At the r2SCAN level, Mn3Cr2V (space group P4/mmm, no. 123) shows an elastic modulus c11 of 177 GPa, an elastic modulus c12 of 48.8 GPa, an elastic modulus c13 of 44.1 GPa, an elastic modulus c33 of 200 GPa, an elastic modulus c44 of 86.3 GPa and an elastic modulus c66 of 85.8 GPa.
According to r²SCAN+rVV10, C8H6N6O5 (space group P-1, no. 2) has an elastic modulus c44 of 8.5 GPa, an elastic modulus c55 of 6.2 GPa, an elastic modulus c66 of 3.4 GPa, an elastic modulus c14 of -0.4 GPa, an elastic modulus c15 of -0.6 GPa and an elastic modulus c16 of 0.0 GPa.
At the r²SCAN+rVV10 level, ordered Sn0.75Ge0.25Se (space group Pm, no. 6) shows an elastic modulus c11 of 35.2 GPa, an elastic modulus c12 of 31.8 GPa, an elastic modulus c13 of 15.4 GPa, an elastic modulus c22 of 78.7 GPa, an elastic modulus c23 of 12.1 GPa and an elastic modulus c33 of 54.5 GPa.
According to r2SCAN, BaSr5O6 (space group C2/m) has an elastic modulus c11 of 160 GPa, an elastic modulus c12 of 52.9 GPa, an elastic modulus c13 of 55.9 GPa, an elastic modulus c22 of 160 GPa, an elastic modulus c23 of 55.5 GPa and an elastic modulus c33 of 157 GPa.